bulk InAs (F-43m) in which 3.12% of the indium sites are occupied by cadmium (impurity density 5.6×10²⁰ cm⁻³), neutral dopant repeated periodically, cell clamped at the dopant-free r2SCAN+rVV10 lattice, SO coupling ignored / LAK on r2SCAN geometries (remark: not checked against measurements) / shift of the valence band edge on doping (aligned at the host's cores): 0.074 eV / spectral weight kept by the valence band edge: 98 % / share of the valence band edge on Cd: 2.1 % / shift of the conduction band edge on doping (aligned at the host's cores): 0.065 eV / spectral weight kept by the conduction band edge: 99 % / share of the conduction band edge on Cd: 1.1 %
P42/mnm phase of SnO2 in which silicon substitutes for 2.08% of the tin atoms (5.7×10²⁰ dopants per cm³), periodic dopants in charge state q = 0, undoped lattice parameters from r2SCAN, w/o SOC / TASK on r2SCAN geometries (remark: not checked against measurements) / shift of the valence band edge on doping (aligned at the host's cores): 0.107 eV / spectral weight kept by the valence band edge: 77 % / share of the valence band edge on Si: 0.0 % / shift of the conduction band edge on doping (aligned at the host's cores): -0.024 eV / spectral weight kept by the conduction band edge: 100 % / share of the conduction band edge on Si: 0.6 %